[r2SCAN] Ta at the Σ13 (431)[-111] symmetric tilt grain boundary in fcc Cu, one solute atom per 0.98 nm² (remark: this method missed its lab check): E_seg,min (from a bulk Cu substitutional site, negative if bound) = -0.81 eV